First-principles data

gaseous ZrOI2, name: diiodooxozirconium by ωB97M-V without VV10//ωB97X-D3(BJ) (remark: not checked against measurements) -> mean static electronic polarizability 16.7 Å³
gaseous CoO(OH)2, name: dihydroxooxocobalt by ωB97M-V without VV10//ωB97X-D3(BJ) (remark: not checked against measurements) -> mean static electronic polarizability 6.72 Å³
gaseous WCl5(AsH3), name: (arsine)pentachlorotungsten by ωB97M-V without VV10//ωB97X-D3(BJ) (remark: not checked against measurements) -> mean static electronic polarizability 23.0 Å³
gaseous HfCp(NH2)2, name: diamido(cyclopentadienyl)hafnium by ωB97M-V without VV10//ωB97X-D3(BJ) (remark: not checked against measurements) -> mean static electronic polarizability 17.7 Å³
gaseous TaOCl2, name: dichlorooxotantalum by ωB97M-V without VV10//ωB97X-D3(BJ) (remark: not checked against measurements) -> mean static electronic polarizability 10.4 Å³
gaseous MoCl3, name: molybdenum trichloride by ωB97M-V without VV10//ωB97X-D3(BJ) (remark: not checked against measurements) -> mean static electronic polarizability 12.4 Å³
gaseous In(O2CH)2, name: bis(formato)indium by ωB97M-V without VV10//ωB97X-D3(BJ) (remark: not checked against measurements) -> mean static electronic polarizability 10.7 Å³
gaseous BS, name: boron monosulfide by ωB97M-V without VV10//ωB97X-D3(BJ) (remark: not checked against measurements) -> mean static electronic polarizability 5.22 Å³